First-principles data

1. W-Pt-Ag compound WPt₆Ag in P4/mmm, neutral Va_W, 32-atom simulation cell: DFT-r2SCAN DOS within ~0.4 eV of EF 0.776 states/eV per atom
2. Ca-Au-Ag-Al compound Ca₂Au₄AgAl₃ in P4̄m2, neutral Va_Au (site 1 of 3), relative to the pure elements, supercell of 30 atoms: DFT-r2SCAN defect formation enthalpy ΔHf 1.2 eV
3. Sn5Ge3Si4 in Pm, neutral Sn vacancy (site 2 of 5), 24-atom cell, from the pure elements: DFT-HSE06 (remark: doubtful: it includes the strain energy of another functional's geometry) defect formation enthalpy ΔHf 2.1 eV
4. Ni3Sn in P63/mmc: PBEsol+DMFT long-time d-shell moment in the paramagnet (maximum over sites) 0.092 μB, maximum equal-time d-shell moment 0.985 μB, quasiparticle mass enhancement 1.508